dissociation of adsorbed Ta(CH3)3Cl2 into adsorbed Ta(CH3)3Cl and Cl on the H-covered, Si-terminated TaSi2(10-12) surface (13.8 H nm⁻²), surface cell area 1.53 nm² by rev-vdW-DF2 (remark: the surface itself rearranges) → Ta–Cl distance in the transition state, breaking bond 3.36 angstrom, TS imaginary mode frequency with a frozen slab (absolute value) 23 cm⁻¹, total net Bader charge of the adsorbed species in the TS geometry -0.24 e, ZPVE correction to the forward barrier height -0.04 eV